{"formula": "tetragonal MgZrIr4Zn2", "sg": "P4/mmm, no. 123", "xc": "r2SCAN", "electronic density of states at the Fermi level N(EF) [per eV per atom]": 0.32}
{"formula": "trigonal WMo2Te4S2", "sg": "P3m1, no. 156", "xc": "r2SCAN+rVV10", "electronic density of states at the Fermi level N(EF) [per eV per atom]": 0.059}
{"formula": "orthorhombic BaNi2P4", "sg": "Fddd, no. 70", "xc": "r2SCAN", "electronic density of states at the Fermi level N(EF) [per eV per atom]": 0.37}
{"formula": "Sr2PtBr", "sg": "P21/m", "xc": "r2SCAN+rVV10", "electronic density of states at the Fermi level N(EF) [per eV per atom]": 0.38}